r2SCAN predicts that Sc10Sn3As3 [No. 189] has a Neel temperature of 43 K and a magnon bandwidth of 233 meV.
r2SCAN gives Rb2CoCrSe4 [Fddd] (remark: With all its spins parallel, the crystal lies 36 meV per spin above this order in r2SCAN+rVV10, which is far less than in the model. So its spins don't follow the model, and none of these values can be relied on) a Neel temperature of 180 K, a mean field temperature of 910 K, a Curie Weiss temperature of -967 K, a magnon bandwidth of 238 meV, a fastest magnon speed of 40 km/s and a slowest magnon speed of 12 km/s.
r2SCAN gives LaFeGa2 [No. 63] a Neel temperature of 355 K, a mean field temperature of 417 K, a Curie Weiss temperature of 152 K, a magnon bandwidth of 119 meV, a fastest magnon speed of 32 km/s and a slowest magnon speed of 23 km/s.
r2SCAN gives Y2TiTe4 [No. 12] a Neel temperature of 38 K.
r2SCAN gives La3Fe [No. 62] a Neel temperature of 253 K, a mean field temperature of 301 K, a Curie Weiss temperature of -218 K, a magnon bandwidth of 130 meV and a fastest magnon speed of 56 km/s.
r²SCAN+U predicts that FeSc2NpO8 [No. 65] has a Neel temperature of 9.4 K.
r2SCAN predicts that Cr5Ga [No. 65] (remark: may be wrong, to judge by measurements) has a Neel temperature of 3170 K, a mean field temperature of 4400 K, a Curie Weiss temperature of -5090 K, a magnon bandwidth of 931 meV and a fastest magnon speed of 200 km/s.
r2SCAN predicts that ordered TiFeRhIn0.5Al0.5 [No. 115] has a Neel temperature of 542 K, a mean field temperature of 647 K, a Curie Weiss temperature of -249 K, a magnon bandwidth of 257 meV and a fastest magnon speed of 64 km/s.